{"formula": "Co₃Al₄", "sg": "I4/mmm, no. 139", "xc": "SOGGA", "DOS within ~0.2 eV of EF [states/eV per atom]": 0.669, "spin polarization near the Fermi level [%]": -33.83, "maximum spin magnetic moment on a single atom [Bohr magnetons]": 1.001}
{"formula": "Al₇As₅Sb₂", "sg": "R3m, no. 160", "xc": "r2SCAN", "harmonic mean of the directional hole effective masses [m0]": 0.308}
{"formula": "BaAg₂SiSe₂Te₂", "sg": "Fmm2, no. 42", "case": "+2% uniaxial strain along [001]", "xc": "PBEsol0", "calculated bandgap [eV]": 1.92}
{"formula": "SnHf₂S₂Se₄", "sg": "P3m1, no. 156", "xc": "HSE06", "remark": "doubtful: it includes the strain energy of another functional's geometry", "ΔHf [eV/atom]": -1.18}
{"formula": "PtS", "sg": "P4₂/m, no. 84", "case": "+0.75% shear strain between [100] and [001]", "experimental value": "unstrained PtS (P42/mmc): optical gap = 0.8 eV (298 K)", "xc": "HSE06", "calculated smallest valence-to-conduction band gap at the same k-point [eV]": 1.370, "energy relative to the unstrained structure [meV per atom]": 0.154, "shearing stress (τ) [GPa]": 0.377}
{"formula": "FeCuAl", "sg": "P4/nmm, no. 129", "case": "spins parallel", "xc": "PBEsol+SOC", "maximum spin magnetic moment on a single atom [Bohr magnetons]": 1.957, "magnitude of the largest atomic orbital magnetic moment [Bohr magnetons]": 0.046}
{"formula": "Cs₂SnCl₂At₂", "sg": "I4/mmm, no. 139", "case": "at 1 GPa", "xc": "r2SCAN", "average volume per atom [Å3/atom]": 41.6}
{"formula": "SrO₂", "sg": "I4/mmm, no. 139", "case": "+2% uniaxial strain along [100], other dimensions held", "xc": "LDA", "calculated bandgap [eV]": 2.53}
{"formula": "Hf₃BN₂", "sg": "Immm, no. 71", "xc": "r2SCAN", "ΔHf [eV/atom]": -1.64}
{"formula": "C₃S₂", "sg": "Cmce, no. 64", "xc": "HSE06+D3(BJ)", "calculated bandgap [eV]": 2.50}
{"formula": "CsAsH", "sg": "C2/m, no. 12", "xc": "PET-MAD-S 1.6 (machine-learned potential)", "lowest optical phonon frequency at Γ (imaginary shown as negative) [cm⁻¹]": 40.69}
{"formula": "Pt₆HfGe₄", "sg": "P6̄m2, no. 187", "xc": "r2SCAN", "elastic modulus C33 [GPa]": 225.7, "elastic modulus C44 [GPa]": 49.88, "Poisson's ratio (Voigt–Reuss–Hill average)": 0.389, "polycrystalline longitudinal sound velocity [km/s]": 3.855, "shear sound speed (polycrystalline) [km/s]": 1.642, "Debye temperature from elastic wave velocities [K]": 217.4}
{"formula": "Ni₂AgIn₄", "sg": "R3̄m, no. 166", "xc": "PBEsol", "DOS within ~0.2 eV of EF [states/eV per atom]": 0.474, "G_VRH [GPa]": 27.99, "isotropic Young's modulus in the Voigt–Reuss–Hill (VRH) scheme [GPa]": 75.76, "elastic modulus C11 [GPa]": 113.7, "elastic modulus C12 [GPa]": 71.93, "elastic modulus C13 [GPa]": 69.67}
{"formula": "PbGeSe₂", "sg": "R3̄m, no. 166", "xc": "r2SCAN", "average volume per atom [Å3/atom]": 25.7}
{"formula": "Co3Pd2Ni", "sg": "Imma", "xc": "PET-OMat-S (machine-learned potential)", "remark": "doubtful: it relaxed to a cell whose proportions differ from the given one's by over 8%", "ΔHf [eV/atom]": 0.06}
{"formula": "Pb₃Nb₂O₈", "sg": "R3̄m, no. 166", "xc": "LDA", "me* [m0]": 1.78}